First-principles data

- Ti7AlBi2O2 [I4/mmm]: DFT (r2SCAN) density 6.83 g/cm³, cohesive energy 4.96 eV/atom, states at Fermi level 0.587 per eV per atom
- Ta4C3N [Pm-3m]: DFT (r2SCAN) density 14.63 g/cm³, energy above competing phases 81 meV/atom, cohesive energy 8.21 eV/atom, states at Fermi level 0.33 per eV per atom
- Eu2Pt2O7 pyrochlore: DFT (r2SCAN) density 9.79 g/cm³, energy above competing phases -144 meV/atom, cohesive energy 5.15 eV/atom
- N4 Na1 Si6 [No. 1]: DFT (r2SCAN) density 2.78 g/cm³, energy above competing phases 72 meV/atom, cohesive energy 5.18 eV/atom
- Al2 F12 Sr3 [No. 230]: DFT (r2SCAN) density 3.67 g/cm³, energy above competing phases 74 meV/atom, cohesive energy 5.36 eV/atom
- orthorhombic perovskite copper(II) selenite: r2SCAN+U density 5.40 g/cm³, energy above competing phases 17 meV/atom
- Cu1 In1 Se2 Te2 Zn2 [No. 5]: r2SCAN+rVV10 density 5.75 g/cm³, energy above competing phases 38 meV/atom, cohesive energy 3.10 eV/atom
- CsTh6Al7Sn2Si9 [P-6m2]: DFT (r2SCAN) density 6.31 g/cm³, energy above competing phases 41 meV/atom, cohesive energy 4.84 eV/atom, states at Fermi level 0.55 per eV per atom
- H2 Mg1 O4 Sn1 [No. 14]: r2SCAN+rVV10 density 4.73 g/cm³, energy above competing phases 10 meV/atom, cohesive energy 4.58 eV/atom
- K4Na4Tl3InAl4F24 [P-42m]: r2SCAN+rVV10 density 4.73 g/cm³, energy above competing phases 9 meV/atom, cohesive energy 4.60 eV/atom
- Cr1 Ga1 Mo1 O6 [No. 102]: r2SCAN+U density 5.60 g/cm³, energy above competing phases 45 meV/atom
- Co1 Fe3 Sc2 [No. 212]: DFT (r2SCAN) density 6.05 g/cm³, energy above competing phases -7 meV/atom, cohesive energy 4.71 eV/atom, states at Fermi level 0.35 per eV per atom
- NiAl2O4 [P1]: r2SCAN+U density 4.49 g/cm³, energy above competing phases 27 meV/atom; vs experimental value: NiAl2O4 (spinel, Fd-3m): density 4.45 g/cm³
- ordered OsTe1.5Se0.5 [No. 4]: r2SCAN+rVV10 density 11.11 g/cm³, energy above competing phases 37 meV/atom, cohesive energy 4.72 eV/atom
- Ni4 Pt2 Ta3 [No. 139]: DFT (r2SCAN) density 15.27 g/cm³, cohesive energy 6.44 eV/atom, states at Fermi level 0.38 per eV per atom
- As1 Hf1 Si1 [No. 139]: DFT (r2SCAN) density 8.79 g/cm³, energy above competing phases 81 meV/atom, cohesive energy 5.32 eV/atom, states at Fermi level 0.26 per eV per atom
- Rb3MgAu10 [P2/m]: DFT (r2SCAN) density 11.12 g/cm³, cohesive energy 3.00 eV/atom, states at Fermi level 0.24 per eV per atom
- NiAs-type manganese monoarsenide: DFT (r2SCAN) density 6.22 g/cm³, energy above competing phases -66 meV/atom, cohesive energy 3.50 eV/atom, states at Fermi level 0.40 per eV per atom; vs experimental value: density 6.18 g/cm³
- Cu3 Ir3 S8 [No. 166]: DFT (r2SCAN) density 7.16 g/cm³, cohesive energy 4.47 eV/atom, states at Fermi level 0.62 per eV per atom
- Ca7 N10 [No. 12]: DFT (r2SCAN) density 2.72 g/cm³, energy above competing phases 25 meV/atom, cohesive energy 4.40 eV/atom